Simulation summary

formula & space group & system & method & remark & result \\
\hline
In2Te & - & (110)-oriented slab, about 12 Å thick, with Tl for the outermost In & r2SCAN & - & density of electronic states g(E) within roughly 0.2 eV on either side of the Fermi level 0.330 states/eV per atom \\
Sn3Ag8(100) & C2/m & 13.6 Å film & r2SCAN & - & computed E_gap 0.0 eV \\
SnSc3O & Pm-3m & - & PBEsol & - & density of electronic states g(E) within roughly 0.4 eV on either side of the Fermi level 0.942 states/eV per atom \\
TcTlCsFCl5 & Imm2 & - & PBEsol & - & ΔEf -1.3 eV/atom \\
Al2InAsSb2(010) & Imm2 & 6.5 Å film & PBEsol+SOC & doubtful: it includes the strain energy of another functional's geometry & γ_surf 0.7 J m-2 \\
MnTeMoO6 & - & substitutional chlorine impurity at the oxygen site (3-fold site) in a sheet, 1 in 24 & HSE06 & not the ground state; doubtful & electron affinity (EA) 4.6 eV \\
Co3RuNb2(10-10) & P6_3/mmc & 4.1 Å film & r2SCAN & - & magnetic moment 0.8 μB per atom \\
Pd4Ge(100) & Cmmm & 6.0 Å film & r2SCAN & - & γ_surf 1.4 J m-2 \\
CaNi4Al8 & C2/m & neutral Ni vacancy, 26-atom cell & r2SCAN & - & density of electronic states g(E) within roughly 0.4 eV on either side of the Fermi level 0.335 states/eV per atom \\
In2IrSr(001) & Cmcm & 4.0 Å film & r2SCAN+SOC & - & computed E_gap 0.0 eV \\
V2MgO5 & Cmcm & - & r2SCAN+D3(BJ) & - & computed largest spacing between adjacent energy levels near the Fermi level 1.323 eV; computed electronic gap between occupied and empty levels 1.323 eV \\
Cu2SrGeSe4 & Ama2 & substitutional indium impurity at the germanium site, 16.7% In & HSE06 & doubtful: the run may have ended in a false, metastable or unconverged electronic or spin state & computed largest spacing between adjacent energy levels near the Fermi level 1.672 eV; computed electronic gap between occupied and empty levels 0.000 eV \\
La3P2S & P-3m1 & (11-20) surface, 10.5 Å film & PBEsol & - & density of electronic states g(E) within roughly 0.2 eV on either side of the Fermi level 0.243 states/eV per atom \\
BaAgSi & Immm & - & BLYP & - & computed E_gap 0.0 eV \\
Al3RhMg2(10-10) & P6_3/mmc & 4.5 Å film & HSE06 & - & computed E_gap 0.0 eV \\
Zn2Zr3O & P4_132 & - & HSE06 & - & computed E_gap 0.0 eV \\